DFT results

Calculations on HfW$_2$O$_8$ (space group C2/c) (gap: HSE06, wavelength: 589, thickness: 500) with r²SCAN with independent particles and HSE06's gap, at long wavelengths yield a long-wavelength refractive index (IPA) of 2.07 and an independent-particle birefringence Δn in the long-wavelength limit of 0.130.

With r²SCAN with independent particles and G0W0's gap, at long wavelengths, we obtain for defect chalcopyrite MnGa$_2$Se$_4$ (gap: G0W0, wavelength: 589, thickness: 500) a long-wavelength refractive index (IPA) of 2.45 and an independent-particle birefringence Δn in the long-wavelength limit of 0.010.

Calculations on Ca12Fe8Zr7TiSi4O48 (space group P-1) (gap: own, wavelength: 589, thickness: 500) with r²SCAN+U with independent particles and r²SCAN+U's gap, at long wavelengths yield a long-wavelength refractive index (IPA) of 2.02 and an independent-particle birefringence Δn in the long-wavelength limit of 0.015.

Calculations on HoTa$_3$O$_9$ (space group P2$_1$/m) (gap: HSE06, wavelength: 589, thickness: 500) with r²SCAN with independent particles and HSE06's gap, at long wavelengths yield a long-wavelength refractive index (IPA) of 2.13 and an independent-particle birefringence Δn in the long-wavelength limit of 0.073.